First-principles data

We ran r2SCAN+rVV10 on rev-vdW-DF2 geometries on an ordered monolayer of the thiol C18H38S (R-SH → RS* + ½ H2, R = octadecyl) on bare Cu(100) (3.94 molecules per nm², 1 per cell) (remark: not checked against measurements) and found that its surface work function prior to functionalisation is 4.66 eV.
When an ordered monolayer of the phosphonic acid C8H19O3P (R-PO(OH)2 → RPO3* + H2, R = octyl) on bare (110)-oriented molybdenum surface (4.09 molecules per nm², 2 per cell) is calculated with optB88-vdW on rev-vdW-DF2 geometries (remark: not checked against measurements; noisy by about 0.05 eV), the surface work function prior to functionalisation is 4.85 eV.